Simulation summary

GeSiC in #119, substitutional gallium on the silicon site, 1 in every 10 substituted | DFT (PBEsol) | electronic DOS in a window of about ±0.4 eV centered on the Fermi energy 0.123 states/eV per atom
W₂Ti₃V₃Si₈ in #25 | DFT (PBEsol) | electronic DOS in a window of about ±0.4 eV centered on the Fermi energy 0.574 states/eV per atom
SrGa6 in P4/mmm, Si substituting for Ga (3-fold site), 1 in 24 | r2SCAN meta-GGA | electronic DOS in a window of about ±0.4 eV centered on the Fermi energy 0.263 states/eV per atom
Nb6Mo5Pt in Immm | HSE12 | electronic DOS in a window of about ±0.4 eV centered on the Fermi energy 0.394 states/eV per atom
YNi₂Zn₃ in #191, substitutional strontium on the yttrium site, 1 in every 6 substituted | HSE06 hybrid DFT | electronic DOS in a window of about ±0.4 eV centered on the Fermi energy 0.438 states/eV per atom
Li₄PtO₄ in #87 | DFT-LDA (remark: doubtful: a missing or small moment may come from starting with too little spin, or none) | electronic DOS in a window of about ±0.4 eV centered on the Fermi energy 0.702 states/eV per atom
VW₂B₂ in #127, substitutional gallium on the boron site, 1 in every 12 substituted | DFT (PBEsol) | electronic DOS in a window of about ±0.4 eV centered on the Fermi energy 0.466 states/eV per atom
TaIrSi in Pnma | r²SCAN+SOC | electronic DOS in a window of about ±0.4 eV centered on the Fermi energy 0.273 states/eV per atom